First-principles data

Compound  Case  Functional  Remark  Solute binding energy at the most stable site relative to an interstitial site in bulk W, negative if bound [eV]
nitrogen solute at the Σ3[11̄0](111) symmetrical tilt grain boundary in body-centered cubic tungsten  one solute per 0.70 nm² of boundary area  DFT (PBEsol)  the same calculation in r2SCAN missed its lab check  -3.17